Calculations on the (010) facet of Ag₂Zn₂TeO₆ [C2/m] (thickness t = 4.6 Å) with r2SCAN yield a calculated E_gap of 1.50 eV.
Calculations on Ti₃C₂N [Immm] with PBEsol+DMFT yield a calculated E_gap of 0.00 eV.
With PBEsol, we obtain for the (001) facet of LaIn₃Bi₂ [C2/c] (thickness t = 18.4 Å) a calculated E_gap of 0.00 eV.
With AM05, we obtain for the (101) facet of Ti₂TaMn₃ [P4/mmm] (thickness t = 11.3 Å) (remark: doubtful) a calculated E_gap of 0.00 eV.
With HISS, we obtain for Ti₃TaNb₂Ru₆ [P3̄m1] a calculated E_gap of 0.00 eV.
Calculations on the (001) facet of NbIr [P2₁/m] (thickness t = 14.6 Å) with HSE06 yield a calculated E_gap of 0.00 eV. When bulk NbIr (phase not stated) is measured, the band gap is 0 eV (a metal, no gap).
With HISS, we obtain for Zr₄SeS [C2/m] a calculated E_gap of 0.00 eV.
Calculations on the (112̄0) facet of rhombohedral indium oxide (thickness t = 11.0 Å) with r2SCAN+rVV10 yield a calculated E_gap of 1.06 eV. Experimentally, bulk In2O3 (corundum type, R-3c) has a band gap of 3.0 eV (approximate).
With HSE06, we obtain for the (112̄0) facet of IrPd₅ [P6̄m2] (thickness t = 5.5 Å) a calculated E_gap of 0.00 eV.
With LDA, we obtain for the (110) facet of VSnO₄ [I4₁md] (thickness t = 9.2 Å) a calculated E_gap of 0.00 eV.
Calculations on ilmenite-type zinc metagermanate with HSE06 yield a calculated E_gap of 4.44 eV.
Calculations on the (101̄0) facet of Mg₆AuBi₂ [P6̄2m] (thickness t = 19.8 Å) with r2SCAN yield a calculated E_gap of 0.00 eV.
With r2SCAN+D3(BJ)-ATM, we obtain for the (010) facet of SnPtO₄ [Cmmm] (thickness t = 9.9 Å) a calculated E_gap of 0.00 eV.
Calculations on the (100) facet of Al₂BAs₃ [I4̄m2] (thickness t = 3.8 Å) with HSE06 yield a calculated E_gap of 1.89 eV.
With HSE06, we obtain for Ba₂SO₅ [C2] a calculated E_gap of 3.32 eV.
Calculations on the (101) facet of W₂Co [I4/mcm] (thickness t = 7.4 Å) with PBEsol yield a calculated E_gap of 0.00 eV.